Calculated properties

Formula	Symmetry	System	Functional	Remark	E_vac − E_CBM [eV]
AuNaC₂ (110) surface	P4/mmm, #123	slab thickness = 10.5 Å	r²SCAN	-	3.89
ZnHg₄Se₂Te₃ (100) surface	Imm2, #44	slab thickness = 8.9 Å	r²SCAN+D3(BJ)	-	4.44
Hg₃CdMgS₅ (112̄0) surface	R3m, #160	slab thickness = 6.2 Å	PBEsol+D3	-	3.85
CuPt-ordered In₂PAs (112̄0) surface	-	slab thickness = 8.5 Å	r²SCAN	-	3.92
Ti₂CeO₆ (112̄0) surface	P3̄1m, #162	slab thickness = 5.1 Å	r²SCAN	-	5.36
HgCdS₂ (112̄0) surface	R3m, #160	slab thickness = 6.2 Å	r²SCAN	-	4.31
MgMnF4	C2/c	(110) surface, 9.2 Å film	r²SCAN	-	2.27
Sn₄MnTe₅ (110) surface	I4, #79	slab thickness = 20.7 Å	HSE	not the ground state	3.80
HgKSe (001) surface	C2/m, #12	slab thickness = 7.2 Å	r²SCAN	-	2.31
InMgLiO₃ (010) surface	Imm2, #44	slab thickness = 8.6 Å	SCAN	-	2.83
Sn₂CaTe₃ (112̄0) surface	P3̄m1, #164	slab thickness = 4.5 Å	SOGGA	-	3.19
Ta₂SrO₆ (112̄0) surface	P3̄1m, #162	slab thickness = 5.3 Å	HSE	-	1.72